r2SCAN ΔSCF on r2SCAN+rVV10 geometries run on hydroxylated m-HfO2(-111) slab with 2.3 singly coordinated and 2.3 bridge-bonded OH groups per nm² of surface, Cl atom (bonded to Hf of the surface) of reacted PCl3 (split into Cl2P (on Hf and O) and Cl (on Hf)), areal coverage of 0.76 per square nanometer (remark: not checked against measurements; other products may be lower) finished: core-level Cl 2p3/2 binding-energy shift (relative to Cl bonded to P in gaseous PCl3) = -3.61 eV, initial-state part of the Cl 2p3/2 shift (relative to Cl bonded to P in gaseous PCl3) = -2.46 eV, final-state (screening) part of the Cl 2p3/2 shift (relative to Cl bonded to P in gaseous PCl3) = -1.15 eV
HSE06 ΔSCF on r2SCAN+rVV10 geometries run on bare β-Si3N4(0001), Cl atom (bonded to Si, and to Si of the surface; Cl-Si 2.22 Å, Cl-surface Si 2.25 Å; one of 2 alike) of intact adsorbed SiHCl3, coverage 0.67 per nm² (remark: not checked against measurements; the surface is metastable, as it has a lower form; at best metastable, as a reacted form is lower) finished: core-level Cl 2p3/2 binding-energy shift (relative to Cl bonded to Si in gaseous SiHCl3) = -0.01 eV